Computed values

| Crystal | Case | Theory | Remark | Solute binding energy at the most stable site relative to a substitutional site in bulk NiAl, negative if bound [eV] |
|---|---|---|---|---|
| Cu substituting for Ni at the Σ9 (221)[1-10] symmetric tilt grain boundary in CsCl-type NiAl | one solute atom per 0.74 nm² | DFT (PBEsol) | not checked against measurements | -0.35 |